First-principles data

AcAlF6 in R-3m, gap: HSE06, wavelength: 150, thickness: 500 by an independent-particle absorption spectrum (r2SCAN+rVV10, shifted to HSE06's gap) → Abbe number 118.8
K2Tl4(CO3)3 in Cm, gap: HSE06, wavelength: 589, thickness: 500 by an independent-particle absorption spectrum (r2SCAN, shifted to HSE06's gap) → Abbe number 20.1
BaTa2O6 in P-31m, gap: HSE06, wavelength: 589, thickness: 500 by an independent-particle absorption spectrum (r2SCAN, shifted to HSE06's gap) → Abbe number 39.8
LiBiF4 in I41/a, gap: HSE06, wavelength: 589, thickness: 500 by an independent-particle absorption spectrum (r2SCAN, shifted to HSE06's gap) → Abbe number 44.4
MgCr2O4 in Fd-3m, gap: HSE06, wavelength: 589, thickness: 500 by an independent-particle absorption spectrum (r2SCAN+U, shifted to HSE06's gap) → Abbe number 35.7
BaBiO2I in Cmcm, gap: HSE06, wavelength: 589, thickness: 500 by an independent-particle absorption spectrum (r2SCAN+rVV10, shifted to HSE06's gap) → Abbe number 22.7
K3Au(N3)2 in P-3m1, gap: HSE06, wavelength: 589, thickness: 500 by an independent-particle absorption spectrum (r2SCAN+rVV10, shifted to HSE06's gap) → Abbe number 6.8
DyLuS3 in R3, gap: HSE06, wavelength: 589, thickness: 500 by an independent-particle absorption spectrum (PBE, shifted to HSE06's gap) → Abbe number 12.7